First-principles data

Crystal	Functional	Remark	Result
amorphous Ta0.8B0.2O2.3 on GaN	r2SCAN with hybrid band edges	a learned potential made the glass; this method failed a lab check: barrier for electrons	conduction band offset ΔE_c (positive if lower in GaN) 1.483 eV
In0.25Ga0.75As0.125Sb0.875/GaSb on GaSb(001)	HSE06 with spin–orbit coupling	-	conduction band offset ΔE_c (positive if lower in In0.25Ga0.75As0.125Sb0.875) 0.225 eV; valence band offset ΔE_v (positive if lower in GaSb) 0.003 eV; theoretical band gap of In0.25Ga0.75As0.125Sb0.875 0.361 eV; theoretical band gap of GaSb 0.589 eV
RhGe contact to GaP(110)	r2SCAN with HSE06 band edges	this method failed a lab check: a barrier's change between two contacts on one III–V crystal; this method failed a lab check: a barrier's change between two nitrides or other such compounds on Si or Ge	electron barrier height 1.24 eV; hole barrier height 1.00 eV
film of Ga2AsP(112) [zincblende (110)] on InGaP2(100) [zincblende (110)], fit 4	r2SCAN+rVV10	not checked against measurements	valence band offset ΔE_v (positive if lower in InGaP2) 0.12 eV; conduction band offset ΔE_c (positive if lower in InGaP2) 0.13 eV
film of AlGaAs2(100) [zincblende (110)] on CuInSe2(110)	r2SCAN+rVV10 with dielectric-dependent hybrid r2SCAN band edges	not checked against measurements	valence band offset ΔE_v (positive if lower in CuInSe2) -0.04 eV; conduction band offset ΔE_c (positive if lower in CuInSe2) 1.04 eV
P63/mmc Cr2AlC(0001) on F-43m CdSe(110)	r2SCAN+rVV10	-	shortest interatomic distance across the interface 2.40 angstrom; interface dipole barrier -0.30 eV
AlGa3N4(010) [wurtzite (11-20)] grown on Sr3BiN(100)	r2SCAN+rVV10	-	work of separation W_sep 1.46 J m-2; shortest interatomic distance across the interface 1.86 angstrom; interface dipole barrier 1.84 eV
Ge–AlGaAs (Al fraction 0.75) heterointerface, strained to GaAs (110)	HSE06 with spin–orbit coupling	-	valence band offset ΔE_v (positive if lower in Al0.75Ga0.25As) 1.093 eV; theoretical band gap of Ge 0.711 eV; theoretical band gap of Al0.75Ga0.25As 1.954 eV
Hf5Ga3 contact to SiGe(110)	r²SCAN	-	specific interface energy γ_i 0.53 J m-2
TiGe2 contact to ZnSe(001)	r2SCAN with HSE06 band edges	this method failed a lab check: a barrier's change between two contacts on one III–V crystal; this method failed a lab check: a barrier's change between two nitrides or other such compounds on Si or Ge	electron barrier height 0.63 eV; hole barrier height 1.66 eV
NbRu(101) grown on TaB(010)	r2SCAN+rVV10	-	work of separation W_sep 4.96 J m-2; shortest interatomic distance across the interface 2.25 angstrom; ΔΦ (NbRu relative to TaB) -0.48 eV
amorphous-SiO2/mostly crystalline HfO2 interface with an oxide layer of Ti and Lu in a 75:25 ratio	r²SCAN	a learned potential made the glass	ΔV_T -0.099 V; added thickness 2.477 angstrom; energy per cation relative to the crystalline oxide 0.121 eV